First-principles data

Mg$_3$V$_2$O$_8$(110) surface in No. 64, outermost layer O, subsurface a half-occupied layer of O and MgVO by r2SCAN -> E$_{SS}$ − E$_V$ (filled surface states) 0.79 eV, tensile surface stress τ averaged over in-plane directions 0.3 N/m
K$_2$NaCo(CN)$_6$(010) surface in No. 14, outermost layer N, subsurface CN and C by r2SCAN -> E$_{SS}$ − E$_V$ (filled surface states) 0.50 eV, tensile surface stress τ averaged over in-plane directions -0.1 N/m
CsBrF(101) surface in No. 139, outermost layer Cs, subsurface F by r2SCAN+rVV10 -> E$_{SS}$ − E$_V$ (filled surface states) 0.28 eV, tensile surface stress τ averaged over in-plane directions 0.0 N/m
Ca$_2$Mg$_5$Si$_8$O$_{22}$F$_2$(100) surface in No. 12, outermost layer 2 O, subsurface 5 O, 4 Si and 4 O by r2SCAN -> E$_{SS}$ − E$_V$ (filled surface states) 1.66 eV, unoccupied surface-state position below the conduction band edge 0.18 eV, tensile surface stress τ averaged over in-plane directions -0.4 N/m